{"compound": "Cu2LaTlF8", "space_group": "No. 97", "method": "r²SCAN", "hole mass (in the ab plane) [m_e]": 11, "hole mass (along c) [m_e]": 4.5}